Calculated properties

1. AgCoMnO4 (space group Pnma): r2SCAN largest atomic spin magnetic moment 2.650 μB
2. Ta2IrCo5 intermetallic (space group Amm2, No. 38): r2SCAN D(E) averaged from about 0.2 eV below to about 0.2 eV above EF 0.770 states/eV per atom
3. TiSi2O6 (space group C222, No. 21), -1% biaxial strain in the (001) plane: PBE calculated bandgap energy 4.1 eV
4. tungsten molybdenum telluride (WMoTe4), freestanding sheet, -2% uniaxial strain along a shortest lattice vector: PBEsol calculated bandgap energy 0.0 eV